{"compound": "Sr₁₆Al₂₄O₄₈TeSe₃", "space_group": "F4̄3m", "method": "HSE06", "calculated band gap [eV]": 3.88}
{"compound": "Zr₅Ir₃", "space_group": "P6₁22", "method": "r2SCAN", "shear modulus [GPa]": 48, "Young's modulus [GPa]": 130}
{"compound": "Pd₆S", "space_group": "P4/mmm", "system": "(001) face, slab: large", "method": "RPBE", "adsorption energy of O by RPBE [eV]": 1.44, "adsorption energy of OH by RPBE [eV]": 1.16, "adsorption energy of O less that of OH by RPBE [eV]": 0.29}
{"compound": "MgAu2(SO4)4", "space_group": "Fdd2", "method": "HSE06", "calculated band gap [eV]": 3.72}
{"compound": "Ti8W2Os", "space_group": "C2/m", "method": "r2SCAN", "bulk modulus [GPa]": 158}
{"compound": "alpha-germanium(IV) nitride", "system": "Cr_{Ge}", "method": "r²SCAN, against HSE06's band edges", "defect's donor level, below the conduction-band bottom [eV]": 2.79, "defect's acceptor level, above the valence-band top [eV]": 3.15, "defect's deepest level, from the nearer band edge [eV]": 1.00, "peak of the defect's emission [eV]": 2.18, "defect's classical barrier to capture [eV]": 1.96}
{"compound": "Y11Pd4Cd9", "space_group": "Cmmm", "system": "(100) surface", "method": "r2SCAN", "work function [eV]": 3.09}
{"compound": "Sb₃O₇F", "space_group": "Cmmm", "method": "r2SCAN", "density [g/cm³]": 6.27, "energy above competing phases [meV/atom]": 41, "cohesive energy [eV/atom]": 4.03, "states at Fermi level [per eV per atom]": 0.01}
{"compound": "Ba₂TeSe₃", "space_group": "Immm", "method": "r²SCAN+rVV10", "density [g/cm³]": 5.33, "cohesive energy [eV/atom]": 4.10, "states at Fermi level [per eV per atom]": 0.15}
{"compound": "SrZnGe2", "space_group": "Cmcm", "method": "r²SCAN+rVV10", "volume [Å³ per atom]": 21.8}
{"compound": "Co₇Al₃", "space_group": "C2/m", "system": "(100) face", "method": "r2SCAN", "work function [eV]": 4.40}
{"compound": "AgMnF₅", "space_group": "C2/c", "method": "r2SCAN", "magnetic moment [μB per atom]": 0.43}
{"compound": "indium orthotantalate", "space_group": "Cmcm", "system": "(011) face, on: anion", "method": "r2SCAN", "adsorption energy of H on an anion [eV]": -0.46}
{"compound": "GdNi₂Ga", "space_group": "Pna2₁", "method": "r2SCAN", "remark": "the magnetic order is undecided", "largest atomic moment [μB]": 7.04, "magnetisation [T]": 1.31, "size of the spin polarisation at Fermi level [%]": 15, "lead of parallel spins over the best other order [meV per magnetic atom]": 3}
{"compound": "InNbTeO₅(TeO₃)", "space_group": "Pca2₁", "method": "r2SCAN", "bulk modulus [GPa]": 77}
{"compound": "AuSbTe", "space_group": "C2/m", "system": "(201) surface", "method": "r²SCAN+rVV10", "surface energy [J/m²]": 0.35}
{"compound": "BaSrLuBiO₆", "space_group": "P2₁", "method": "r2SCAN", "hole self-trapping energy [eV]": 0.369, "depth of the self-trapped hole's level [eV]": 1.30}
{"compound": "K₅AgO₂Se", "space_group": "P4/mmm", "method": "r²SCAN+rVV10", "density [g/cm³]": 2.75, "energy above competing phases [meV/atom]": -10, "cohesive energy [eV/atom]": 2.97}
{"compound": "In16As15N", "space_group": "I-43m", "method": "r²SCAN+rVV10", "shear modulus [GPa]": 29, "Young's modulus [GPa]": 75}
{"compound": "Mg₂SeS", "space_group": "R3m", "method": "r²SCAN+rVV10", "calculated band gap [eV]": 3.38}
{"compound": "Ti₈C₄O₃", "space_group": "C2/m", "method": "r2SCAN", "surface energy of the lowest termination of the easiest face [J/m²]": 1.63}
{"compound": "Tm2CuGe2O8", "space_group": "Cm", "method": "HSE06", "remark": "4f moments left out", "largest atomic moment [μB]": 0.73, "magnetisation [T]": 0.00, "lead of parallel spins over the best other order [meV per magnetic atom]": -1}
{"compound": "Zr₂TiN", "space_group": "Immm", "system": "dilute Rh impurity", "method": "r2SCAN", "heat of solution of Rh [eV]": 0.66, "heat of solution of Rh at saturation [eV]": 2.51, "change of volume by one atom of Rh [Å³]": -3.8}
{"compound": "YTaGe", "space_group": "P4/nmm", "system": "(001) face", "method": "LDA", "surface energy [J/m²]": 1.03}